{"compound": "cubic GaRhLi2", "space_group": "F-43m", "system": "(001) biaxial strain, ε = +2.4%", "method": "rev-vdW-DF2", "lowest optical phonon at the zone centre (negative if imaginary) [cm⁻¹]": 171.5}